Computed values

Formula; Symmetry; Case; Method; Remark; Result
Sn2Si3C2Ge3; C2; -; HSE06; -; "computed largest spacing between adjacent energy levels near the Fermi level 0.552 eV; computed electronic gap between occupied and empty levels 0.552 eV"
KAg3Cl2F4; Cmmm; -; PBEsol; -; cell volume per atom 20 Å³ per atom
intermetallic Ag3Sn (100); I4/mmm; thickness t = 6.3 Å; r2SCAN+D3(BJ)-ATM; -; E_vac − EF 4.3 eV
Be3Zn2CdSe3Te3; P31m; -; HSE06; -; computed band gap 2.4 eV
Ba3Pb5Si4O16; Pm; -; LDA; doubtful: it includes the strain energy of another functional's geometry; formation energy -2.6 eV/atom
Si3C4; Imm2; N substituting for C (site 6 of 8), 6.25% N; LDA; -; density of states within about 0.4 eV of the Fermi energy 0.101 states/eV per atom
intermetallic MoPt3Ni3; P6_3/m; -; EAM (force field); -; cell volume per atom 13 Å³ per atom
β-Co2As2O7; C2/m; (110) surface, 14.9 Å film; HLE16; -; largest local magnetic moment (spin contribution) 2.653 Bohr magnetons
AgTeF6; Fm-3m; -; r2SCAN; -; "unit-cell edge length a 8.573 angstrom; volumetric mass density 3.683 g/cm³; average nearest-neighbor distance 2.027 angstrom"
IrAg2CuAl4; P3m1; -; r2SCAN; -; "unit-cell edge length a 4.221 angstrom; length of lattice vector c 8.139 angstrom; volumetric mass density 7.661 g/cm³; average nearest-neighbor distance 2.548 angstrom; closest atom–atom distance 2.437 angstrom"
chalcopyrite CdSnP2; -; Co-for-Cd substitution (Co_Cd), 1 out of 8; LDA; -; "M_tot per cell 2.975 Bohr magnetons; largest local magnetic moment (spin contribution) 2.045 Bohr magnetons"
lead mercury sulfide Pb2HgS3; C2/m; -; HISS+SOC; -; computed Eg (direct) 1.803 eV
palladium boride Pd2B; Pnnm; Ni-for-Pd substitution (Ni_Pd), with 25% nickel; HSE06; -; density of states within about 0.4 eV of the Fermi energy 0.216 states/eV per atom
SrCaAg2F8; I422; -; r2SCAN; -; "density of states within about 0.4 eV of the Fermi energy 0.448 states/eV per atom; ΔE_mix vs. I4/mcm CaAgF4 and I4/mcm SrAgF4 2.845 meV per atom"
bismuth sulfide Bi3S4; R-3m; -; optB86b-vdW; -; density of states within about 0.4 eV of the Fermi energy 0.332 states/eV per atom
intermetallic SrCa2Zn2 (100); Cmmm; thickness t = 4.4 Å; rev-vdW-DF2; -; density of states within about 0.2 eV of the Fermi energy 0.847 states/eV per atom